Computed values

| Formula | Space group | System | Method | Result |
|---|---|---|---|---|
| B2 LaIn | - | - | HSEsol+SOC | C44 47.08 GPa; VRH Poisson's ratio 0.295; polycrystalline P-wave velocity 3.586 km/s; transverse sound velocity vt of the polycrystalline aggregate 1.934 km/s; θD^el 207.3 K |
| PtFe15 | Pm-3m | - | GGA-PBEsol | a 5.658 Å; theoretical density 9.470 g/cc; mean nearest-neighbor separation 2.421 Å; distance from platinum to the closest atom in its first coordination shell 2.507 Å; longest Pt–neighbour distance in the first coordination sphere 2.829 Å |
| In3GaAs4 | Amm2 | +4.5% biaxial strain in the (001) plane | HSE | E_strained − E_unstrained 35.56 meV atom⁻¹; average in-plane stress (tensile positive) 3.762 GPa |
| InFeIr2 | Fm-3m | - | r²SCAN | mean atomic volume 15.3 Å^3/atom |
| Au2AgCu2In2 | C2/m | - | HSE | D(E) averaged from about 0.2 eV below to about 0.2 eV above EF 0.221 states/eV per atom |
| NbReSTe3 | P3m1 | - | RPA@r2SCAN | formation energy -0.28 eV/atom |
| Mg4Rh2IrAu | R-3m | - | r²SCAN | formation energy -0.53 eV/atom |
| Sr6AsP2At3 | C2/m | - | GGA-PBEsol | mean atomic volume 35.0 Å^3/atom |
| Zr3V2C3N2 | I4/mmm | - | MACE-MPA-0 (machine-learned potential) | VRH shear modulus G 129.7 GPa; Hill Young's modulus EH 322.3 GPa; C11 473.5 GPa; C12 177.8 GPa; C13 94.49 GPa; C33 285.2 GPa |
| Mg2Nb2O7 | C2/m | - | MACE-MPA-0 (machine-learned potential) | VRH shear modulus G 33.25 GPa; Hill Young's modulus EH 89.71 GPa; VRH Poisson's ratio 0.349; polycrystalline P-wave velocity 6.204 km/s; transverse sound velocity vt of the polycrystalline aggregate 2.987 km/s; θD^el 414.5 K |
| Sc3Cu2Zn | P4/mmm | - | WC | mean atomic volume 16.7 Å^3/atom |
| GdLa2O4Cl | P4/mmm | - | SevenNet-l3i5 (machine-learned potential) | formation energy -3.28 eV/atom |